DFT results

At the GFN1-xTB (tight binding) level, a freestanding sheet of WSSe shows an in-plane ⟨Y2D⟩ of 110.5 N/m.